{"formula": "BiAsTe", "sg": "C2/m", "case": "at 1 GPa", "xc": "LDA", "remark": "without LO-TO splitting", "maximum zone-center phonon frequency (no LO-TO splitting) [cm-1]": 207}
{"formula": "KCaBr3", "sg": "Cmcm", "case": "-2.25% biaxial strain in the (001) plane, other dimensions held", "xc": "HSE06", "remark": "without LO-TO splitting", "maximum zone-center phonon frequency (no LO-TO splitting) [cm-1]": 219}
{"formula": "orthorhombic HfPb2GeO8", "sg": "Cmm2", "case": "using the HfSn2GeO8 cell parameters", "xc": "mBJ", "calculated Eg^dir [eV]": 2.164}
{"formula": "LT-TiPtGe", "xc": "PBEsol+DMFT", "maximum long-time d-shell magnetic moment in the paramagnetic phase [μB]": 0.053, "largest instantaneous d-shell magnetic moment [μB]": 1.573}
{"formula": "orthorhombic copper germanide", "case": "biaxially strained by +1% in the (010) plane", "xc": "PET-OMAD-S (machine-learned potential)", "strain energy Es [meV atom⁻¹]": 1.257, "direction-averaged in-plane stress σip (positive for tension) [GPa]": 1.616}
{"formula": "PbGeTe4", "sg": "I422", "case": "-0.5% biaxial strain in the (001) plane", "xc": "PBEsol", "electronic density of states near the Fermi level (within about 0.2 eV) [states/eV per atom]": 0.231}
{"formula": "LiSrCuClF5", "sg": "P1", "xc": "HISS", "remark": "doubtful", "electron band mass [m_0]": 2.81}
{"formula": "trigonal Cd3Mn3Se4Te2", "sg": "P3m1", "case": "using the Mg3Mn3Se4Te2 cell parameters", "xc": "HISS", "calculated band gap Eg [eV]": 1.17}
{"formula": "Nb7V", "sg": "I4/mmm", "xc": "HSEsol", "electronic density of states near the Fermi level (within about 0.2 eV) [states/eV per atom]": 1.206}
{"formula": "trigonal TaMoCN", "sg": "P-3m1", "xc": "PET-MAD-S 1.6 (machine-learned potential)", "lowest optical phonon frequency at Γ (imaginary shown as negative) [cm-1]": 86.72}
{"formula": "rhombohedral BaPdAgGa", "sg": "R3m", "xc": "MACE-MPA-0 (machine-learned potential)", "heat of formation [eV per atom]": -0.47}
{"formula": "tetragonal Ga2CS", "sg": "P-4m2", "xc": "r2SCAN", "heat of formation [eV per atom]": -0.25}
{"formula": "orthorhombic MgPb4Se2S3", "sg": "Imm2", "xc": "PBEsol", "atomic volume [Å3/atom]": 25.3}
{"formula": "Pb3Se4", "sg": "Pbam", "xc": "LDA", "incompressibility [GPa]": 29}
{"formula": "GaGeP", "sg": "P3m1", "xc": "HSE06", "heat of formation [eV per atom]": -0.31}
{"formula": "Fe8Co2AlSn", "sg": "I4/mmm", "xc": "PBEsol", "lowest optical phonon frequency at Γ (imaginary shown as negative) [cm-1]": 126.5}
{"formula": "K2AlF6", "sg": "P-3m1", "xc": "HSE06", "atomic volume [Å3/atom]": 14.4}
{"formula": "rhombohedral CdPb3S4", "sg": "R3m", "case": "at 0.5 gigapascals", "xc": "PBEsol", "atomic volume [Å3/atom]": 30.6}
{"formula": "cubic Ba2AlNbO6 (barium aluminum niobate)", "sg": "Fm-3m", "case": "-1.2% strain applied along the [111] axis", "xc": "optB88-vdW", "calculated band gap Eg [eV]": 2.93}
{"formula": "monoclinic In4PAs3", "sg": "Pm", "xc": "PBEsol", "heat of formation [eV per atom]": -0.19}
{"formula": "ZnO (zinc oxide)", "case": "[0001]–[1-100] shear strain: +2.25%", "xc": "SCAN+rVV10", "remark": "doubtful: the cell isn't fully relaxed", "strain energy Es [meV atom⁻¹]": 0.508, "shear component of the stress tensor [GPa]": 0.839}
{"formula": "tetragonal Ca2Au2SeTeF2", "sg": "P4mm", "xc": "r2SCAN", "remark": "doubtful", "mean clamped-ion dielectric constant": 7.391, "n_avg (long-wavelength limit, mean over directions)": 2.719}
{"formula": "triclinic In2Si2S3O3", "sg": "P1", "xc": "r2SCAN", "directionally averaged hole effective mass (harmonic mean) [m_0]": 1.006}
{"formula": "orthorhombic Cu2SiTe3", "sg": "Imm2", "xc": "HISS", "remark": "doubtful", "calculated band gap Eg [eV]": 0.30}
{"formula": "SnGe", "sg": "P63mc", "xc": "LDA", "electronic density of states near the Fermi level (within about 0.2 eV) [states/eV per atom]": 0.046}
{"formula": "LaLu2Y3Bi6", "sg": "C2/m", "xc": "HSE06", "atomic volume [Å3/atom]": 31.8}
{"formula": "orthorhombic Zn2Hg2SSeTe2", "sg": "Fmm2", "xc": "AM05", "atomic volume [Å3/atom]": 27.6}
{"formula": "tetragonal Sr2IrH5", "sg": "I4mm", "case": "+3.6% strain applied along the [001] axis", "xc": "HSE06", "calculated band gap Eg [eV]": 1.25}
{"formula": "Hf4ZrS5Se5", "sg": "P3m1", "xc": "rVV10", "remark": "doubtful: the gap is so narrow that the bands may be inverted", "directionally averaged hole effective mass (harmonic mean) [m_0]": 0.268}
{"formula": "orthorhombic InBSb2", "sg": "Pmm2", "xc": "PBEsol", "remark": "without LO-TO splitting", "maximum zone-center phonon frequency (no LO-TO splitting) [cm-1]": 211}
{"formula": "orthorhombic Tl5P3S3", "sg": "Pmm2", "xc": "PBEsol", "atomic volume [Å3/atom]": 28.0}
{"formula": "Ta6AlGa", "sg": "Pm-3", "xc": "BEEF-vdW", "electronic density of states near the Fermi level (within about 0.2 eV) [states/eV per atom]": 1.355}